First-principles data

Within PBEsol, PbMg2CdTeSSe2 (P1) is found to have a static permittivity of 11.7.